First-principles data

- CuIr₂Mg₆ (space group P3̄m1): PET-OMAD-S (machine-learned potential) shear modulus (Hill average) 33.21 GPa, Young's modulus (Hill average) 88.12 GPa, elastic constant C11 163.2 GPa, elastic constant C12 66.84 GPa, elastic constant C13 36.09 GPa, elastic constant C33 161.0 GPa
- CaMg7O8 (space group P3m1): LDA (remark: doubtful: it includes the strain energy of another functional's geometry) formation energy -3.0 eV per atom